DFT results

## a-InGaZnO4 at a low density of 5.24 g/cm³, O atom (neighbours Ga at 1.81 Å (which has 2 O), Zn at 1.95 Å (4 O), Zn at 1.96 Å (4 O); 2.84 Å from the defect) at an O vacancy holding one H (charge -1; as H on metal; the missing O was bonded to 2 Ga and 1 Zn; nearest metals Ga at 1.7 Å, Ga at 1.8 Å, Zn at 3.1 Å, Zn at 3.3 Å and In at 3.4 Å)
LAK ΔSCF on r2SCAN geometries results
remark: not checked against measurements; a learned potential made the glass; metals trap two of the electrons, and in HSE06 such forms are almost never as stable as charge +1; without the cell's charged background, about 0.2 eV higher per unit of positive charge
core-level O 1s binding-energy shift (relative to its element's mean in the defect-free film): -0.39 eV

## alpha-quartz SiO2, magnesium-for-silicon substitution next to a nitrogen-for-oxygen substitution (Mg_{Si}–N_{O}), charge -1, C1 symmetry, atom: the defect's N, with 1 Si and 1 Mg as neighbours
r2SCAN results
bond angle Si-N-Mg: 140 degrees